Computed values

Task: estimate the DFT-r2SCAN result for hcp Sn (P63/mmc) (remark: doubtful).
Answer: average Fermi velocity 13.36 10⁵ m/s

Q: What does PBEsol+U give for PrAuPb (P6_3mc)?
A: The density of states within about 0.2 eV of the Fermi energy is 0.193 states/eV per atom, the spin polarization near the Fermi level is 37.14 % and the maximum spin magnetic moment on a single atom is 1.996 Bohr magnetons.

Q: What does TASK give for Al6As5Sb (C222)?
A: The directionally averaged hole effective mass (harmonic mean) is 0.292 m_e.

Task: estimate the DFT-PBEsol result for NbRu2Cu (Fm-3m).
Answer: volume 14 A^3/atom

Task: estimate the HSE12 result for ZrPd2Ga (Fm-3m).
Answer: volume 16 A^3/atom

Q: What does BEEF-vdW give for TaV2S5Se (P3m1) (remark: doubtful: it relaxed to a cell whose proportions differ from the given one's by over 8%)?
A: The ΔHf is -0.9 eV per atom.

Q: What does r2SCAN-L give for Cs2Ta2TeSSe4 (P1) (lattice fixed to that of Cs2V2TeSSe4)?
A: The density of states within about 0.2 eV of the Fermi energy is 0.201 states/eV per atom.

Q: What does DFT-HSE06 give for BaCa3MgTe5 (Cm) (remark: doubtful: it includes the strain energy of another functional's geometry)?
A: The ΔHf is -1.7 eV per atom.